First-principles data

r²SCAN+rVV10 gives scandium-doped rocksalt Zn0.67Mg0.33O, dopant site fraction 8.33%, compensating cation-vacancy site fraction 4.17% (zero pressure, one Zn26Mg16Sc4O48 SQS) an ECN(Zn) of 5.9, a mean bond length around Zn of 2.122 Å, an ECN(Mg) of 5.9, a mean bond length around Mg of 2.106 Å, an ECN(Sc) of 5.9 and a mean bond length around Sc of 2.105 Å.

r²SCAN+rVV10 predicts that zincblende ZnS with 41.7% Cd cation substitution (zero pressure, one Zn28Cd20S48 SQS) has an ECN(Zn) of 4.0, a mean bond length around Zn of 2.339 Å, an ECN(Cd) of 4.0, a mean bond length around Cd of 2.517 Å, an ECN(S) of 3.9 and a mean bond length around S of 2.397 Å.

r²SCAN+rVV10 gives zinc blende ZnO co-doped with 4.17% Na and 4.17% Y on the cation sites (zero pressure, one Zn44Na2Y2O48 SQS) an ECN(Zn) of 4.0, a mean bond length around Zn of 1.967 Å, an ECN(Y) of 4.0, a mean bond length around Y of 2.134 Å, an ECN(Na) of 3.9 and a mean bond length around Na of 2.193 Å.

r²SCAN+rVV10 predicts that rock salt Zn0.67Mg0.33O with Sc on 4.17% of the cation sites and compensating vacancies on 2.08% of the cation sites (stress-free, one quasi-random Zn29Mg16Sc2O48 cell) has an ECN(Zn) of 5.9, a mean bond length around Zn of 2.122 Å, an ECN(Mg) of 6.0, a mean bond length around Mg of 2.105 Å, an ECN(Sc) of 5.9 and a mean bond length around Sc of 2.110 Å.

r²SCAN+rVV10 gives layered hexagonal (held flat) Zn0.67Mg0.33O with Se on 4.17% of the anion sites (stress-free, one quasi-random Zn32Mg16O46Se2 cell) an ECN(Zn) of 4.1, a mean bond length around Zn of 2.025 Å, an ECN(Mg) of 4.6, a mean bond length around Mg of 2.032 Å, an ECN(O) of 4.4 and a mean bond length around O of 2.026 Å.